DFT results

Ta₅VPt₂ (No. 115)
functional: DFT-r2SCAN
electronic density of states near the Fermi level (within about 0.2 eV): 0.873 states/eV per atom
spin polarization P close to the Fermi level: 18.64 %
highest spin moment of any atom: 1.233 μB

Ta₂Co₇ (No. 12), constrained to the Hf₂Co₇ lattice
functional: HSEsol
electronic density of states near the Fermi level (within about 0.2 eV): 0.426 states/eV per atom
spin polarization P close to the Fermi level: -14.07 %
highest spin moment of any atom: 2.043 μB